crystal & system & theory & remark & domain wall energy [mJ/m²] & energy barrier for collective wall migration by one step (O remains in its cation tetrahedron) [mJ/m²] & cross-wall polarization change (O staying in its cation tetrahedron) [μC/cm²] \\
\hline
the 180° domain wall on (100) in polar orthorhombic (Pca21) HfO2 & with the tetragonal pattern kept and the polar layers in register, strained across the polar axis by -1.5% along a and 0% along b & GGA-PBEsol & not checked against measurements & 236 & 103.1 & 113.1 \\